{"formula": "SF₆/a-Si₃N₄ (4.3 NH₂ nm⁻², 4.3 NH nm⁻²)", "case": "intact molecule, surface coverage 0.86 nm^-2", "xc": "HSE06-D3//r²SCAN+rVV10", "remark": "not checked against measurements; one small patch, and a learned potential made the glass; the surface is metastable, as it has a lower form", "adsorption energy (negative if bound) [eV]": -0.29}
{"formula": "sinoite (Si₂N₂O)", "case": "V_Si–V_N complex, minimum-energy configuration at every charge state", "xc": "DFT (r2SCAN)", "remark": "not checked against measurements", "relaxation volume (charge 0) [Å³]": -16.6}
{"formula": "Mo(cyclo[C(CHCH3)CHCHCHCHCH])(PhEt) adsorbed on Mo(110)", "case": "PhEt: ethylbenzene", "xc": "rev-vdW-DF2", "shortest bond from adsorbate Mo to surface Mo [Å]": 2.40, "shortest bond from adsorbate C to surface Mo [Å]": 2.14, "shortest bond from adsorbate H to surface Mo [Å]": 2.03, "longest C-C bond length within the adsorbate [Å]": 1.53, "longest Mo-C bond length within the adsorbate [Å]": 2.42, "longest C-H bond length within the adsorbate [Å]": 1.16}
{"formula": "AlH(CH₃)Cl(a) → AlHCl(a) + CH₃(a) at the Al-terminated RuAl(100) surface", "xc": "r²SCAN+rVV10//rev-vdW-DF2", "remark": "this method puts whole depositions too far uphill", "reaction energy (each species adsorbed separately) [eV]": 0.88}
{"formula": "am-InGaZnO₄", "case": "Zn atom (bonded to 4 O; 4.00 Å from the defect) at an O vacancy (charge 0; the missing O was bonded to 1 In and 2 Ga; nearest metals Ga at 1.9 Å, In at 2.2 Å, Ga at 3.0 Å, In at 3.0 Å and Zn at 3.5 Å)", "xc": "DFT (r2SCAN)", "remark": "not checked against measurements; a learned potential made the glass; includes a lasting rearrangement of the glass; with the core hole its sign may differ", "initial-state Zn 1s binding-energy shift (relative to its element's mean in the defect-free film) [eV]": 0.28, "initial-state Zn 1s binding-energy shift (relative to the same atom without the defect) [eV]": 0.07}
{"formula": "loss of one Cl atom from adsorbed SiCl₃ to the surface, forming SiCl₂* and Cl*, on Si-terminated WSi₂(112) in the tetragonal phase", "xc": "harmonic transition-state theory on optB88-vdW//rev-vdW-DF2", "remark": "the same calculation in rev-vdW-DF2 missed its lab check on barriers", "log10 of the forward rate constant in s⁻¹ (200 °C)": 8.8, "log10 of the forward rate constant in s⁻¹ (300 °C)": 9.4, "log10 of the forward rate constant in s⁻¹ (400 °C)": 9.8, "log10 of the backward rate constant in s⁻¹ (300 °C, per site at unit coverages)": 6.5}
{"formula": "gaseous P(OH)", "case": "name: hydroxophosphorus", "xc": "ωB97M-V//ωB97X-D3(BJ)", "remark": "not checked against measurements", "vertical ionization energy [eV]": 8.51, "adiabatic ionization energy [eV]": 8.28, "vertical electron affinity [eV]": 0.49, "adiabatic electron affinity [eV]": 0.62, "anion vertical detachment energy [eV]": 0.74}
{"formula": "metal-insulator-metal stack (monoclinic HfO₂(010), W(110) electrodes, O excess of 5.6 atoms/nm²)", "case": "Hf atom (bonded to 6 O at 1.98 to 2.38 Å; 3.5 Å from the defect's centre; 3.0 Å into the monoclinic HfO2(010) from the electrode's outer plane) at Cl on O's site (2.1 Å into the monoclinic HfO2(010) from the electrode's outer plane) in a stack", "xc": "DFT (r2SCAN)", "remark": "one small model of the interface; includes a wider rearrangement of the stack; atoms move off their sites", "Bader charge of Hf (ground state) [e]": 2.65, "gain of electrons on the atom with a core hole (in the bands within about 1 eV of the Fermi level)": 0.64}